Calculated properties

AlN(0001), with NH2 on three in four of the top Al atoms and NH3 on the rest, C atom (bonded to 2 H, C and Al; one of 3 alike) of intact adsorbed AlEt3, coverage 1.00 per nm²
functional: PBEsol ΔSCF on r2SCAN+rVV10 geometries
remark: not checked against measurements; the slab has an unscreened polarization field
core-level shift (CLS) of C 1s relative to carbon bonded to 2 H, one C and one Al in the free AlEt3 molecule: -2.29 eV

CoH(PF3)4* → CoH(PF3)3* + PF3* on Co(0001)
functional: rev-vdW-DF2
remark: this method puts whole depositions too far uphill
reaction energy for separately adsorbed reactants and products: -2.22 eV